r2SCAN+rVV10 predicts that a β-Ga2O3 film (C2/m phase, (-201) orientation, free-standing, 6 cation layers) (indexed on a 12.2 × 3.0 × 5.8 Å cell, 2×1 cell, with 2 × (O replaced by 2 F) on each face per 45 Å² cell) (remark: not checked against measurements) has a mean bond length in cation plane 1 from each surface, averaged over both sides of 1.956 Å, a mean bond length in cation plane 2 from each surface, averaged over both sides of 1.911 Å and a mean bond length in cation plane 3 from each surface, averaged over both sides of 1.934 Å.

r2SCAN + a Boltzmann size-effect model gives Al3Ni in Pnma ((010) top surface, current in that plane and perpendicular to [001], single crystal with fully diffuse surfaces) (remark: not checked against measurements; its bulk resistivity comes from a calculation that missed its lab check) a resistivity of a 5 nm wide square wire at 295 K of 52.2 uOhm cm, a resistivity of a 10 nm wide square wire at 295 K of 32.7 uOhm cm and a resistivity of a 20 nm wide square wire at 295 K of 23.0 uOhm cm.

RPBE//rev-vdW-DF2 gives CH2CC adsorbed on Ru(10-15) (remark: the same calculation in rev-vdW-DF2 missed its lab check) a formation energy referenced to gas-phase CH4 and H2 of 3.19 eV.

rev-vdW-DF2 predicts that Ni(CO)3 on the Al/Ni-terminated (110) surface of NiAl at an initial Al(CH3) coverage of 5.3 nm⁻² (slab area 0.94 × 10⁻¹⁴ cm² per cell) has a minimum Ni-Ni bond length between adsorbate and surface of 2.51 Å, a nearest surface Al distance from adsorbate Ni of 2.63 Å, a nearest surface Ni distance from adsorbate C of 1.83 Å, a length of the longest Ni-C bond within the adsorbed species of 1.99 Å and a length of the longest C-O bond within the adsorbed species of 1.18 Å.

transition-state theory on optB88-vdW//r2SCAN+rVV10 (no better than guessing on published processes) gives the initial uptake of tricarbonyl(2,3-dimethylbutadiene)ruthenium after the inhibitor (dimethylamino)trimethylsilane (100 Pa; a layer with a one-molecule gap in each cell wherever it stays) on bare Ru(0001) vs. a-SiO2 (4.1 OH/nm²) (precursor partial pressure 10 Pa) (remark: r2SCAN+rVV10 missed its lab check on sticking probabilities; first steps on ideal surfaces, not a film's selectivity; one patch of a glass that a learned potential made; the limits are for a further step that takes 1 s or no time; the slab has a lower form; this approach missed its lab check on selectivity; uptake on Ru(0001) may be too high; uptake on SiO2 is rough) a lower limit of log10 r_uptake(Ru(0001)) − log10 r_uptake(SiO2) at 250 °C of 20.6 and a log10(uptake rate on Ru(0001) / uptake rate on SiO2) at 250 °C, upper limit of 22.0.

r2SCAN-D4//ωB97X-D3(BJ) gives the gas-phase dissociative electron attachment e⁻ + Ir(Me-amd)(cod) → Ir(cod)⁻ + Me-amd (Me-amd: N,N'-dimethylacetamidinato, cod: 1,5-cyclooctadiene) (remark: not checked against measurements) a thermochemical threshold at 0 K of 4.12 eV.

transition-state theory on HSE06-D3(BJ)//r2SCAN+rVV10 predicts that the etch step (*N)2SiF2 + H2O(g) → (*N)SiF2(OH) + *NH (H2O breaking the Si-N back bond; once the site has reacted with 1 HF) on amorphous Si3N4 with 4.3 F and 4.3 NH per nm² (at a site where one Si atom starts bonded to F at 1.58, F at 1.58, N at 1.73, N at 1.74 Å, 1.16 nm² cell) (remark: r2SCAN+rVV10 missed its lab check on barriers; its edge-sharing tetrahedra may be unusually reactive; one patch of a glass that a learned potential made; one site of one small amorphous model; the surface is metastable, as it has a lower form) has a log10 of the reaction rate per free site (s⁻¹) from the gas at 1 Torr and 25 °C of -14.8, a log10 of the reaction rate per free site (s⁻¹) from the gas at 1 Torr and 250 °C of -7.6, a log10 of the reaction rate per free site (s⁻¹) from the gas at 1 Torr and 600 °C of -3.6, a common logarithm of the elementary-step rate constant in s⁻¹ at 25 °C, referenced to the adsorbed state of -12.4, a common logarithm of the elementary-step rate constant in s⁻¹ at 250 °C, referenced to the adsorbed state of -2.2 and a common logarithm of the elementary-step rate constant in s⁻¹ at 600 °C, referenced to the adsorbed state of 3.2.

RPBE + harmonic transition-state theory on rescaled r2SCAN geometries and vibrations gives nitrogen diffusing interstitially in TaC in Fm-3m, No. 225 (P_N2 = 1 bar, hypothetical dilute solution with compound formation suppressed) (remark: not checked against measurements) a log₁₀ of the permeability Φ (atoms m⁻¹ s⁻¹) at 100 °C of -53.8, a log₁₀ of the permeability Φ (atoms m⁻¹ s⁻¹) at 400 °C of -21.8 and a log₁₀ of the permeability Φ (atoms m⁻¹ s⁻¹) at 800 °C of -6.9.